Within r²SCAN+rVV10, CsRbCu2S2 (P21/m) is found to have an electron density of states mass of 0.56 m_e, an effective density of conduction states at 300 K of 1.1e+19 per cm³, a distance to the next conduction band of 0.31 eV, a hole mass of 0.70 m_e, a hole density of states mass of 3.3 m_e and an effective density of valence states at 300 K of 1.5e+20 per cm³.
Within r²SCAN+U+rVV10, Mn3Na6Br14 (P3) is found to have an electron density of states mass of 10 m_e, an effective density of conduction states at 300 K of 8.4e+20 per cm³, a distance to the next conduction band of its spin of 0.00 eV, a distance to the conduction bottom of the other spin of 2.27 eV, a hole mass of 7.3 m_e and a hole density of states mass of 5.8 m_e.
Within r2SCAN, V4SiSe4S4 (F-43m) is found to have an electron density of states mass of 1.0 m_e, an effective density of conduction states at 300 K of 2.6e+19 per cm³, a distance to the next conduction band of its spin of 0.35 eV, a hole mass of 6.1 m_e, a hole density of states mass of 9.3 m_e and an effective density of valence states at 300 K of 7.1e+20 per cm³.
Within r²SCAN+rVV10, HfKCl14 (P1) is found to have an electron density of states mass of 13 m_e, an effective density of conduction states at 300 K of 1.2e+21 per cm³, a distance to the next conduction band of its spin of 2.19 eV, a distance to the conduction bottom of the other spin of 2.20 eV, a hole mass of 5.4 m_e and a hole density of states mass of 9.2 m_e.
MnGeTeO6 (P-31c) was studied in r²SCAN+U, where its electron density of states mass equals 0.38 m_e, its effective density of conduction states at 300 K equals 5.8e+18 per cm³, its distance to the next conduction band of its spin equals 1.08 eV, its hole mass equals 19 m_e, its hole density of states mass equals 27 m_e and its effective density of valence states at 300 K equals 3.5e+21 per cm³.
Within r²SCAN+U, HoMnO3 (P63cm) is found to have an electron density of states mass of 1.0 m_e, an effective density of conduction states at 300 K of 2.6e+19 per cm³, a distance to the next conduction band of its spin of 0.00 eV, a distance to the conduction bottom of the other spin of 0.61 eV, a hole mass of 6.2 m_e and a hole density of states mass of 5.6 m_e.
Within r²SCAN+U+rVV10, MnMgRbCl6 (C2) is found to have an electron density of states mass of 6.8 m_e, an effective density of conduction states at 300 K of 4.5e+20 per cm³, a distance to the next conduction band of its spin of 4.99 eV, a distance to the conduction bottom of the other spin of 2.63 eV, a hole mass of 11 m_e and a hole density of states mass of 7.5 m_e.
Within r²SCAN+rVV10, Co2Ba4S4I5 (I4/m) is found to have an electron density of states mass of 6.8 m_e, an effective density of conduction states at 300 K of 4.4e+20 per cm³, a distance to the next conduction band of its spin of 0.26 eV, a distance to the conduction bottom of the other spin of 0.49 eV, a hole mass of 3.0 m_e and a hole density of states mass of 4.2 m_e.